At the DFT (PBEsol) level, a Mg-for-Au substitution in A15 AuV3 (1 in 8) shows a substitution energy of 1.7 eV.
According to r2SCAN meta-GGA, an As-for-Mg substitution in MgO (1 in 27) has a substitution energy of 9.0 eV.
According to HSE06 hybrid DFT, a Ge-for-Al substitution (site 2 of 2) in ordered Ga0.4Al0.6P [C2, monoclinic] (1 in 9) (remark: doubtful: it includes the strain energy of another functional's geometry) has a substitution energy of 2.5 eV.
At the HSE06 hybrid DFT level, Be substituting for Si (site 3 of 3) in BaSi2 [Pnma] (1 in 16) (remark: doubtful: it includes the strain energy of another functional's geometry) shows a substitution energy of 2.1 eV.